Calculated properties

crystal & system & theory & remark & activation energy E$_{a}$ measured from the adsorbed state [eV] & transition-state energy relative to the separated reactants [eV] \\
\hline
(101)-oriented alpha-cristobalite SiO$_{2}$ with a silanol number of 4.9 OH/nm2 (all single silanols) & reaction B-O-H* + AlMe3 → B-O-AlMe2* + CH4 (next cycle's ligand exchange; following O-H* + BCl3 → O-BCl2* + HCl and then O-BCl2* + H2O → O-BCl(OH)* + HCl and then O-BCl(OH)* + H2O → O-B(OH)2* + HCl; the grafted B is bonded to one O of the surface), periodic cell with a 1.63 nm² cross section & HSE06-D3(BJ)//r²SCAN+rVV10 & r2SCAN+rVV10 missed its lab check on barriers & 0.71 & -0.40 \\